Simulation summary

| formula | symmetry | case | method | remark | result | observed |
|---|---|---|---|---|---|---|
| ordered Sn₀.₃₇₅Ge₀.₃₇₅Si₀.₂₅ | R3m | - | r2SCAN | - | density of states N(E) averaged over approximately E_F ± 0.2 eV 0.121 states/eV per atom | - |
| SnSr₂H₈ | C2/m | - | HSE06+BSE | - | binding energy of the lowest zero-momentum exciton 0.695 eV; index of refraction n at a wavelength of 589 nm accounting for electron-hole attraction 2.214 | - |
| 2H delafossite CuYO₂ | - | +2.4% biaxial strain parallel to (101̄0) | HSE06 | - | calculated band gap 3.93 eV | unstrained CuYO2 (phase not stated): optical gap = 3.5 eV |
| Li8SnGeO8 | Amm2 | - | HSE06 | - | unit-cell parameter a 6.193 angstrom; unit-cell edge length b 7.952 angstrom; cell length c 7.314 angstrom; density 3.457 g/cm³; mean nearest-neighbour (NN) spacing 1.883 angstrom | - |
| MoW₂S₄Te₂ | Cm | under uniaxial strain of -1% in the [010] direction | rev-vdW-DF2 | - | volume per atom 20.3 Å³ per atom | - |
| VTi₂S₂Se₄ | P3m1 | - | mBEEF | doubtful: it includes the strain energy of another functional's geometry | ΔE_f -0.94 eV atom⁻¹ | - |
| Cr4AgZnSe8 | F-43m | - | PET-OMat-S (machine-learned potential) | - | compression modulus 69 GPa | - |
| Cr₂Y₂B₃ | C2/m | - | PBEsol | - | softest optical mode frequency at q = 0 (negative if unstable) 125.8 1/cm | - |
| thallium lead trichloride | Pnma | fixed TlPbBr₃ cell | r2SCAN0 | doubtful: a control may not isolate what it is meant to, or may not be quite as described | calculated band gap 5.04 eV | - |
| CdAl₃La₄ | C2/m | - | PET-OMAD-S (machine-learned potential) | without LO-TO splitting | top zone-centre optical mode 291 1/cm | - |
| fcc elemental tin | - | - | LDA | - | density of states N(E) averaged over approximately E_F ± 0.2 eV 0.505 states/eV per atom; average electron speed at the Fermi level 15.71 10⁵ m/s | - |
| LaSn2TaO6 | Fm-3m | - | SCAN | - | electron effective mass 0.28 m_0 | - |
| InScY₂N₄ | Pmmm | fixed Y₂ScGaN₄ cell | HSE06 | - | calculated smallest valence-to-conduction band gap at the same k-point 1.793 eV | - |
| AgPAsN | C2 | C2 order with 50% unlike pairs | LDA | doubtful: it includes the strain energy of another functional's geometry | energy relative to the ordered I212121 structure 87.00 meV/atom | - |
| MoSrS₄ | I4₁/amd | - | PET-OMat-S+D3(BJ) (machine-learned potential) | - | volume per atom 28.0 Å³ per atom | - |
| Ag₅Mn | Cmmm | - | LDA | - | density of states N(E) averaged over approximately E_F ± 0.2 eV 0.421 states/eV per atom; spin polarization near the Fermi level -31.96 %; maximum local spin moment 4.048 μ_B | - |
| Ta₂Se₃ | P2₁/m | -1.5% biaxial strain parallel to (100) | HISS | - | volume per atom 19.5 Å³ per atom | - |
| MoTaCN | P3m1 | 6% unlike-species pairs, P3m1 ordering | PET-MAD-S 1.6 (machine-learned potential) | - | volume per atom 10.7 Å³ per atom | - |
| BaHfTa2O8 | P-3m1 | - | optPBE-vdW | - | directionally averaged hole effective mass (harmonic mean) 2.985 m_0 | - |
| Hf6CrSn2 | P-62m | +3.6% biaxial strain in the (10-10) plane | MS1 | - | volume per atom 21.2 Å³ per atom | - |
| Sn₃Hf₂Te₁₀ | P3̄m1 | +2% biaxial strain in (0001), no Poisson relaxation | r2SCAN+D3(BJ) | - | density of states N(E) averaged over approximately E_F ± 0.4 eV 0.301 states/eV per atom; strain energy 7.511 meV/atom; mean biaxial stress (tension positive) 1.797 GPa | - |
| PbCdRb₂Te₄ | P4₂/mcm | - | PBEsol | - | energy relative to the ordered I4̄2m structure 28.81 meV/atom | - |
| Tl₃SO₃F₃ | R3 | - | HSE06 | - | calculated smallest valence-to-conduction band gap at the same k-point 3.420 eV; median optical excitation energy 8.274 eV | - |
| AlScYLaO₆ | R3 | - | r2SCAN | - | directionally averaged hole effective mass (harmonic mean) 1.824 m_0 | - |
| FrCsMnF5 | Pmmm | on the lattice of FrRbMnF5 | HSE06 | - | net spin moment 0.00 Bohr magnetons per atom | - |
| ZrTiPd2Si2 | R3m | - | HSE06 | - | calculated smallest valence-to-conduction band gap at the same k-point 1.692 eV; median optical excitation energy 3.535 eV | - |
| Bi₂In₇ | P3̄1m | - | HSE06 | doubtful | density of states N(E) averaged over approximately E_F ± 0.2 eV 0.434 states/eV per atom | - |
| A15 triniobium aluminide | - | under uniaxial strain of -1.5% in the [001] direction | r2SCAN | - | density of states N(E) averaged over approximately E_F ± 0.2 eV 1.379 states/eV per atom; strain energy 0.353 meV/atom; uniaxial stress σ (positive in tension) -2.008 GPa | - |
| Al₃Rh₄Sc | Pmmm | - | PET-OMat-S (machine-learned potential) | without LO-TO splitting | top zone-centre optical mode 329 1/cm | - |
| Ag₃Pt₆Ir | P3m1 | - | AM05 | doubtful | density of states N(E) averaged over approximately E_F ± 0.2 eV 1.065 states/eV per atom | - |
| PbMn₂MgO₆ | R3 | - | PBEsol | - | volume per atom 10.5 Å³ per atom | - |
| LaFI₂ | P6₃/mmc | - | r2SCAN+D3(BJ) | - | directionally averaged hole effective mass (harmonic mean) 0.795 m_0 | - |